DFT results

At the DFT (r2SCAN) level, rhombohedral Au1 Cr1 Te2 in #160 shows a modulus of rigidity (G) of 20 GPa and a Young's modulus E of 55 GPa.
At the DFT (r2SCAN) level, hexagonal Er1 In1 Lu1 in #194 shows a modulus of rigidity (G) of 36 GPa and a Young's modulus E of 90 GPa.
According to DFT (r2SCAN), FeCoSi in Pnma has a modulus of rigidity (G) of 51 GPa and a Young's modulus E of 141 GPa.
At the DFT (r2SCAN) level, rhombohedral B2 C1 Pu1 in #166 shows a modulus of rigidity (G) of 124 GPa and a Young's modulus E of 296 GPa.
At the DFT (r2SCAN) level, tetragonal barium peroxide shows a modulus of rigidity (G) of 40 GPa and a Young's modulus E of 102 GPa.
At the DFT (r2SCAN) level, BeGa2O4 in P21/m shows a modulus of rigidity (G) of 53 GPa and a Young's modulus E of 144 GPa.
According to r2SCAN+U, Bi3FeMo2O12 in C2/c has a modulus of rigidity (G) of 38 GPa and a Young's modulus E of 99 GPa.
According to DFT (r2SCAN), cubic magnesium chromite (MgCr2O4) in #227 has a modulus of rigidity (G) of 75 GPa and a Young's modulus E of 198 GPa.
At the DFT (r2SCAN) level, calcite-type chromium borate shows a modulus of rigidity (G) of 125 GPa and a Young's modulus E of 314 GPa.
At the r2SCAN+rVV10 level, Na6Ag7 in R-3m shows a modulus of rigidity (G) of 16 GPa and a Young's modulus E of 43 GPa.
According to DFT (r2SCAN), BaCdOTe in P4/nmm has a modulus of rigidity (G) of 10 GPa and a Young's modulus E of 25 GPa.
At the r2SCAN+rVV10 level, alpha-beryllium nitride shows a modulus of rigidity (G) of 202 GPa and a Young's modulus E of 467 GPa.
At the DFT (r2SCAN) level, Sr4Ta2O9 in P-3c1 shows a modulus of rigidity (G) of 42 GPa and a Young's modulus E of 112 GPa.
At the DFT (r2SCAN) level, CrRuP in Pnma shows a modulus of rigidity (G) of 111 GPa and a Young's modulus E of 279 GPa.
At the DFT (r2SCAN) level, Hg2Nb2O7 in Fd-3m shows a modulus of rigidity (G) of 75 GPa and a Young's modulus E of 195 GPa.
According to DFT (r2SCAN), hexagonal Mo1 Os3 in #194 has a modulus of rigidity (G) of 224 GPa and a Young's modulus E of 564 GPa.
At the DFT (r2SCAN) level, hexagonal Ag1 C1 Ti2 in #194 shows a modulus of rigidity (G) of 64 GPa and a Young's modulus E of 166 GPa.
According to DFT (r2SCAN), orthorhombic Al1 Au2 Ca1 in #62 has a modulus of rigidity (G) of 29 GPa and a Young's modulus E of 78 GPa.
At the DFT (r2SCAN) level, cubic Co1 Ni3 Si8 in #221 shows a modulus of rigidity (G) of 86 GPa and a Young's modulus E of 221 GPa.
According to r2SCAN+rVV10, monoclinic Cu3 Ga3 Se2 Te4 in #5 has a modulus of rigidity (G) of 29 GPa and a Young's modulus E of 75 GPa.
At the DFT (r2SCAN) level, orthorhombic calcium orthostannate (Ca2SnO4) in #55 shows a modulus of rigidity (G) of 71 GPa and a Young's modulus E of 181 GPa.
According to DFT (r2SCAN), marcasite-type ruthenium dinitride has a modulus of rigidity (G) of 181 GPa and a Young's modulus E of 454 GPa.
According to r2SCAN+U, orthorhombic Ba1 Dy2 Ni1 O5 in #71 has a modulus of rigidity (G) of 77 GPa and a Young's modulus E of 198 GPa.
At the r2SCAN+rVV10 level, hexagonal B6 Nb2 V1 in #191 shows a modulus of rigidity (G) of 227 GPa and a Young's modulus E of 544 GPa.